DFT results

We ran r2SCAN+rVV10 on the band of the rock of CH3 bonded to Si (mixed with the antisymmetric Si-C stretch of CH3 bonded to Si; the 2nd highest in wavenumber of 3 such; 2 modes per cell) at the reacting site before the step O-SiMe3* + SiCl4 → O-SiCl3* + SiMe3Cl (earlier: SiMe3(NMe2) binds at O-H and loses NMe2 as HNMe2) on α-cristobalite SiO2(101) with 4.9 single silanols per nm² (1.6 nm² cell) (remark: such values missed their lab check in r2SCAN+rVV10) and found that its intensity-weighted band centre (harmonic) is 763 1/cm and its harmonic frequency of the deuterated isotopologue (D replacing H) is 622 1/cm.

We ran r2SCAN on HSE06 geometries on a titanium atom occupying a silicon lattice site paired with oxygen in an interstitial position in 4H-SiC (4H polytype, charge +1, spin 1/2, on the quasi-cubic site of Si, about Cs symmetry, nucleus: C with 1 O at 1.37 Å, 2 Si at 1.84 Å and 1 Ti at 2.35 Å, with the most spin) and found that its spin-up minus spin-down electron count in the atom's Voronoi cell is 0.538 electrons.